{"compound": "Li2 O4 Pu1 Rb2", "space_group": "C2/m, no. 12", "method": "r²SCAN+U", "cell volume per atom [Å³/atom]": 15.1}
{"compound": "Au1 Ni2 Pt9", "space_group": "P4/mmm, no. 123", "method": "r2SCAN meta-GGA", "cell volume per atom [Å³/atom]": 14.8}
{"compound": "BaMg4In2", "space_group": "P42/mnm", "method": "r2SCAN meta-GGA", "cell volume per atom [Å³/atom]": 27.6}
{"compound": "Co5 Ir6 Ni1", "space_group": "Immm, no. 71", "method": "r2SCAN meta-GGA", "cell volume per atom [Å³/atom]": 12.6}
{"compound": "La5Y3Se8", "space_group": "R-3m", "method": "r²SCAN+rVV10", "cell volume per atom [Å³/atom]": 26.4}
{"compound": "Mn1 Na2 O4 Tl1", "space_group": "P2/m, no. 10", "method": "r²SCAN+U", "cell volume per atom [Å³/atom]": 12.1}
{"compound": "Mg7Ag", "space_group": "I4/mmm", "method": "r2SCAN meta-GGA", "cell volume per atom [Å³/atom]": 21.3}
{"compound": "Np1 O8 P2 Rb2", "space_group": "P-3, no. 147", "method": "r2SCAN meta-GGA", "cell volume per atom [Å³/atom]": 18.1}